DFT results

Compound & Symmetry & System & Method & Result \\
\hline
alpha-GaN & - & (Fe_Ga + S_N) complex, charge +1, spin 5/2, about C3v symmetry, nucleus: Ga with 4 N at 1.94 to 1.96 Å, 3.23 Å from the atom with the most spin, mean of 6 alike & DFT-HSE06 & nuclear quadrupole coupling constant (NQCC) of gallium-69 -5.43 MHz; EFG asymmetry (Vxx − Vyy)/Vzz 0.49; site spin magnetisation (Voronoi-cell integration) 0.010 electrons; atomic s spin population ρs (PAW sphere) 0.002 electrons; atomic p spin population ρp (PAW sphere) 0.005 electrons; integrated d spin density inside the atomic PAW sphere 0.004 electrons \\
beta-Ga2O3 & C2/m & Zn on Ga's site next to interstitial Li, charge +1, spin 1/2, on the Ga site with 4 O at a mean 1.84 Å, about C1 symmetry, nucleus: Ga with 4 O at 1.82 to 1.89 Å, 3.24 Å from the atom with the most spin & r²SCAN on HSE06 geometries & nuclear quadrupole coupling constant (NQCC) of gallium-69 23.7 MHz; site spin magnetisation (Voronoi-cell integration) -0.003 electrons \\